Q: What does PBEsol give for Re_5/AlN(10$\bar{1}$0) (clean surface) (most stable configuration found, no reaction with the surface) (remark: the same calculation in r2SCAN+rVV10 missed its lab check; a larger cell may hold a lower, longer shape)?
A: The cluster binding energy per atom vs. separated adatoms on the surface (positive = bound) is 2.60 eV, the dissociation energy for loss of one atom as an isolated adatom is 3.32 eV, the E$_f$/atom, referenced to the bulk metal is 2.78 eV, the cohesive energy per atom of the adsorbed cluster, including its bonding to the surface, vs. free atoms (positive = bound) is 6.01 eV and the splitting energy into 3-atom + 2-atom adsorbed clusters is 3.36 eV.

Task: estimate the r²SCAN molecular dynamics result for one impact of a neutral 25 eV H atom on bare Ru(0001) (incident along the normal, on a line that passes 0.77 Å from Ru at the top and 1.30 Å from Ru 2.0 Å below the top, slab at 0 K, depths below the host's highest atom, negative above it) (remark: one trajectory, not a mean; leaves out the loss to the electrons, which may be larger).
Answer: distance between the projectile and the closest atom at time 13.5 fs 2.67 Å

Q: What does r²SCAN give for a free-standing 1 nm diameter [111] nanowire of ScAl in Pm-3m (24 atoms per repeat, as Al12Sc12) (remark: partly reconstructed from the ideal cut; magnetic here, unlike the bulk, perhaps spuriously)?
A: The smeared DOS at E$_F$ (Fermi level inside the gap) is 0.197 states/(eV atom).

Task: estimate the RPBE//rev-vdW-DF2 result for Br-precovered (8.8 atoms/nm²), Si-terminated C54-TiSi$_2$(111) with adsorbed SiH$_3$Cl (surface cell area 1.36 nm²) (remark: the same calculation in rev-vdW-DF2 missed its lab check on clean surfaces; the surface itself rearranges; the layer rearranges into a lower form than its reference; a pose with a barely broken bond is lower; an adsorbed state may be short-lived; the search may have missed a lower arrangement of the layer; may include a further rebuilding of the surface; the layer is metastable).
Answer: E$_{ads}$ − E$_{ads}$(clean surface), positive if weaker 0.02 eV

Q: What does RPBE//r²SCAN+rVV10 give for the reaction Cl* + SiH3* → SiH3Cl (ligand's removal by a reducing agent's fragment; following SiH3Cl → SiH3* + Cl*; the grafted Si is bonded to three Cu of the surface) on clean Cu(111) (0.88 nm² surface cell) (remark: not checked against measurements)?
A: The E$_{rxn}$ to fully separated products is -0.10 eV, the energy change of reaction up to the adsorbed products is 0.46 eV and the desorption energy of the gas-phase product is -0.56 eV.

Q: What does HSE06 (relaxed in HSE06) give for V_O in a-In-Ga-Zn-O (In:Ga:Zn = 1:1:2) (independent structural model 4 with 162 atoms) (remark: a learned potential made the glass; not checked against measurements; the RPA puts such levels lower in energy)?
A: The thermodynamic (+2/0) level measured downwards from the conduction band minimum, with the site optimized separately for each charge state is 0.07 eV.

Q: What does PBEsol at r²SCAN's lattice give for the N$_{\mathrm{O}}$–Zn$_{\mathrm{In}}$ center in bixbyite In$_2$O$_3$ in Ia$\bar{3}$ (q = +2, point group C1)?
A: The d(N–O) at the defect is 1.260 Å.

Task: estimate the DD-RSH-CAM result for Co on Ge's site in alpha-quartz GeO2 in P3121 (remark: less sure for a partly filled d or f shell; the host's gap may be too wide; this method missed its lab check).
Answer: acceptor level (0/-1) above E$_v$ 3.49 eV, acceptor level (0/-1) below E$_c$ 4.88 eV, double acceptor level (-1/-2) above E$_v$ 6.90 eV and double acceptor level (-1/-2) below E$_c$ 1.47 eV

Task: estimate the G0W0@r²SCAN + r²SCAN relaxation energies result for bismuth replacing aluminum in YAl3N4 in Cm, monoclinic (chemically ordered alloy, 2a site, 4 N neighbors, mean bond length 1.96 Å) (remark: spin-orbit coupling matters here, and is left out; a charge may not be stable; the host's gap may be too narrow; not converged with the cell's size; not checked against measurements).
Answer: acceptor level (0/-1) above E$_v$ 2.83 eV and double acceptor level (-1/-2) above E$_v$ 2.81 eV

Task: estimate the transition-state theory on RPBE//r²SCAN+rVV10 result for the etch step (*CH2)SiF3 + HCl(g) → *CH3 + SiClF3(g) (HCl breaking the last Si-C back bond) on (101) surface of α-cristobalite SiO$_2$ with a single-silanol density of 4.9 nm⁻² (1.63 nm² surface cell) (remark: r2SCAN+rVV10 missed its lab check on barriers).
Answer: log10 of the reaction rate per free site in s⁻¹ from the gas phase at 1 Torr and 25 °C -33.3, log10 of the reaction rate per free site in s⁻¹ from the gas phase at 1 Torr and 250 °C -18.1, log10 of the reaction rate per free site in s⁻¹ from the gas phase at 1 Torr and 600 °C -10.0 and log10 k (k in s⁻¹, reaction from the adsorbed state, 25 °C) -25.6

Task: estimate the RPBE ΔSCF on r²SCAN+rVV10 geometries result for a surface Al atom (bonded to 8 Al, and to O of the adsorbate; 0.2 Å above the adsorbate-free surface's top heavy atom; one of 2 alike) beside reacted RuO4 (split into O3Ru (on Al) and O (on Al)) on clean Al(111) (coverage 0.91 × 10¹⁴ cm⁻²) (remark: its lab check passed, but had no case like this; other products may be lower).
Answer: BE(Al 2p3/2) relative to the Fermi edge with single-line experimental calibration 73.15 eV and XPS chemical shift of Al 2p3/2 from the substrate component 0.50 eV

Task: estimate the r²SCAN+rVV10 on rev-vdW-DF2 geometries result for an ordered monolayer of the aminosilane C14H16F17NSi (O-H* + R-SiMe2(NMe2) → O-SiMe2R* + HNMe2, R = 1H,1H,2H,2H-perfluorodecyl) on 4H-SiC(0001), with one OH on each top Si atom (2.44 molecules per nm², 1 per cell) (remark: not checked against measurements; on the hexagonally stacked one of this polytype's two terraces).
Answer: energy of reaction per attached molecule starting from the unfunctionalised substrate and the gas (negative if downhill) -0.95 eV

Q: What does rev-vdW-DF2 give for an ordered monolayer of the phosphonic acid C11H23O3P (R-PO(OH)2 → RPO3H* + H*, R = undec-10-enyl, H* on a surface anion) on adsorbate-free rutile-type TiO$_2$(110) (3.49 molecules per square nanometre, with 2 in the computational cell) (remark: not checked against measurements; sensitive to the slab's thickness; protons moved, so the layer isn't quite the equation's product)?
A: The energy of reaction per attached molecule starting from the unfunctionalised substrate and the gas (negative if downhill) is -3.13 eV and the reaction energy per unit area relative to the uncoated surface and gas-phase molecules (negative = favorable) is -10.9 eV/nm².

Q: What does ωB97X-D3(BJ) give for the PtH$_2$F$_4$···H$_2$ precursor complex on the gas-phase protolysis pathway to PtH$_3$F$_3$ + HF (S = 0)?
A: The hydrogen–fluorine distance for the bond that the reaction forms is 2.90 Å and the hydrogen-fluorine bond order from Mayer analysis for the bond that the reaction forms is 0.00.

Q: What does transition-state theory on PBEsol give for an isolated Os adatom on Hf(0001) (remark: the same calculation in r2SCAN+rVV10 missed its lab check on barriers)?
A: The Γ$_{hop}$ per path in the easiest direction at 25 °C is 1e+06 s⁻¹, the Γ$_{hop}$ per path in the easiest direction at 100 °C is 2e+07 s⁻¹, the Γ$_{hop}$ per path in the easiest direction at 250 °C is 6.2e+08 s⁻¹ and the Γ$_{hop}$ per path in the easiest direction at 400 °C is 4.1e+09 s⁻¹.

Task: estimate the r²SCAN+rVV10//rev-vdW-DF2 result for the reaction Mo(CH2CHCH2)Cp(CO)2* → MoCp(CO)2* + CH2CHCH2* on Mo(321) precovered with 1.8 (Cp) per nm² (surface cell area 1.67 nm²) (remark: the same calculation in rev-vdW-DF2 missed its lab check on clean surfaces' barriers; an adsorbate's ring lies on the surface, and has nearly left its metal; it may split as it lands; the barrier may be far too high, as the path may not begin at the reactant's lowest pose; DFT didn't follow the whole path).
Answer: activation barrier relative to the adsorbed reactant 0.91 eV

Task: estimate the HISS result for the point defect Sn$_{\mathrm{Zr}}$ in monoclinic ZrO$_2$ in P2$_1$/c (spin magnetic moments of 1 and 0 μB in charge states +1 and 0, respectively) (remark: from an extrapolated curve; such values missed their lab check).
Answer: relaxation energy in charge state +1, from the equilibrium geometry of charge state 0 1.32 eV and Huang–Rhys factor in charge state +1, starting from the geometry of charge state 0 35

Task: estimate the r²SCAN result for P interstitial in a-Ti$_{35}$Al$_{15}$N$_{50}$ (relaxation started from the biggest holes in the network, averaged over sites) (remark: a learned potential made the glass).
Answer: QTAIM charge of P at the saddle point of the hop with the smallest migration barrier -0.97 e, volume of the Bader basin of P at the easiest hop's saddle 22.4 Å3, magnetic moment of P at the easiest hop's saddle 0 Bohr magnetons and nearest-neighbor distance of P at the saddle point of the lowest-barrier hop 2.08 Å

Q: What does rev-vdW-DF2 give for the reaction AlH2(iPr-amd)* → AlH2* + iPr-amd* on Al-terminated NiAl(100) (iPr-amd: N,N'-diisopropylacetamidinate) (remark: this method puts whole depositions too far uphill)?
A: The energy change of the surface reaction, each species adsorbed on its own is -0.21 eV.

Q: What does r²SCAN on r²SCAN+rVV10 geometries give for the reaction As-As + H2 → As-H + H-As of one molecule with one As-As bond in As$_2$Se$_3$ in non-crystalline form (at one 2.54 Å bond picked for a low product, with the attacked As bonded to 2 Se and 1 As, and the leaving As to 2 Se and 1 As at angles of 84° and 114° to the bond) (remark: the same calculation in r2SCAN+rVV10 missed its lab check on reaction energies; a learned potential made the glass)?
A: The reaction energy relative to the gas-phase molecule and the pristine glass (negative = exothermic) is 0.21 eV.

Task: estimate the RPBE//r²SCAN+rVV10 result for the ligand transfer F* + SiHCl(CH3)2 → H* + SiFCl(CH3)2, which hands H to a top La atom (originally bonded to 9 F) on LaF$_3$ (0001) surface (1.33 nm² surface cell) (remark: not checked against measurements).
Answer: adsorption energy of the unreacted molecule (negative = exothermic) 0.38 eV, ΔE$_{rxn}$ (separated reactants → separated products) 0.98 eV, reaction energy from the separated reactants to the adsorbed products, before desorption 1.08 eV and desorption energy of the volatile product -0.09 eV

Task: estimate the r²SCAN+rVV10//rev-vdW-DF2 result for the reaction HCOOH* → HCO* + OH* on Ir(111) precovered with 1.9 (MeCp) per nm² (1.61 nm² cell) (remark: not checked against measurements).
Answer: energy change of the surface reaction, each species adsorbed on its own -0.11 eV

Task: estimate the RPBE on r²SCAN geometries result for the point defect Y$_{\mathrm{i}}$ in Ta$_5$N$_6$ in P6$_3$/mcm (remark: not checked against measurements).
Answer: solution energy of Y relative to bulk Y 0.30 eV

Q: What does rev-vdW-DF2 give for one more H atom on RhAl(110) with Al/Rh termination and 7.9 H per nm² already adsorbed (surface cell area 1.01 nm²) (remark: this method missed its lab check on clean surfaces)?
A: The H$_2$(g)-referenced formation energy is -0.04 eV and the E$_{ads}$ − E$_{ads}$(clean surface), positive if weaker is 0.45 eV.

Q: What does RPBE//rev-vdW-DF2 give for the Cl-loss step SiClN(CH$_3$)$_2$* → SiN(CH$_3$)$_2$* + Cl* on the ScSi(010) slab (Sc/Si-terminated, bulk cell edges c < a < b) (remark: the saddle is mainly another motion than the bond's breaking)?
A: The activation barrier relative to the adsorbed reactant is 0.02 eV.

Task: estimate the RPBE on r²SCAN geometries result for the point defect Li$_{\mathrm{V}}$ in V$_2$N in P$\bar{3}$1m (chemical potentials bounded by the elemental phases or spontaneous vacancy formation, competing compounds not considered) (remark: not checked against measurements).
Answer: solution energy of Li under V-rich conditions, relative to bulk Li 1.11 eV and solution energy of Li under N-rich conditions, relative to bulk Li -0.17 eV

Task: estimate the r²SCAN result for Sn interstitial in a-Ru$_{72}$B$_{28}$ (relaxation started from the biggest holes in the network, averaged over sites) (remark: not checked against measurements; a learned potential made the glass).
Answer: solution energy referenced to bulk Sn 0.81 eV

Q: What does CCSD(T)//ωB97X-D3(BJ) give for the gas-phase ligand exchange AlH(CH3)2 + (CH3)2NNH2 → AlH(CH3N(CH3)NH)(CH3) + CH4 (remark: the same calculation in ωB97M-V missed its lab check on activation energies)?
A: The H(TS) − H(separated reactants) at 298 K on the singlet (S = 0) surface is 11.9 kJ mol⁻¹.

Q: What does r²SCAN give for an In atom (bonded to 6 O at 2.08 to 2.52 Å) in a-InGaZnO (In:Ga:Zn = 3:1:1) (quenched, defect-free, sample ID 8) (remark: such values missed their lab check, which had only other elements; a learned potential made the glass)?
A: The ¹¹⁵In nuclear quadrupole coupling constant (C_Q) is 209 MHz and the asymmetry parameter of the nuclear quadrupole interaction is 0.32.

Q: What does DD-PBE0 on HSE06 geometries give for the point defect Fe$_{\mathrm{Y}}$ in cubic Y$_2$O$_3$ in Ia$\bar{3}$ (charge +2, spin 3/2, on the Y site with 6 O at a mean 2.28 Å, about S6 symmetry, nucleus: Fe with 6 O at 1.94 Å, part of the defect and with the most spin)?
A: The integrated spin magnetization in the atom's Voronoi volume is 3.344 electrons.

Q: What does optB88-vdW//rev-vdW-DF2 give for the reaction Zr(cyclo[CCHCHCHCH])(N(CH3)2)3* → Zr(N(CH3)2)3* + cyclo[CCHCHCHCH]* on Al-terminated D023-ZrAl3(110) (remark: the same calculation in rev-vdW-DF2 missed its lab check)?
A: The activation barrier relative to the adsorbed reactant is 0.70 eV.

Task: estimate the HSE06 on r²SCAN geometries result for a Ga atom (bonded to 4 O at 1.86 to 1.98 Å) in a-GaZnO (Ga:Zn = 2:1) (quenched, defect-free, sample ID 4) (remark: such values missed their lab check; a learned potential made the glass; the sign means little, as η is near 1).
Answer: C_Q (e²qQ/h) of ⁷¹Ga -20.2 MHz